Computed values

Formula; Space group; System; Functional; Remark; Initial-state shift in Si 2p core-electron binding energy (ΔCEBE) from its perfect-crystal value, for a single atom 4.6 Å from the defect center [eV]; Initial-state shift in Si 2p core-electron binding energy (ΔCEBE) from its perfect-crystal value, for a single atom 5.9 Å from the defect center [eV]
diamond cubic Si; Fd-3m; Sb on Si's site next to interstitial H, charge 0; r2SCAN; "such values missed their lab check; one k-point can split like atoms by about 0.3 eV; the frozen core may make Si's shifts 10 to 20% too large"; 0.04; -0.14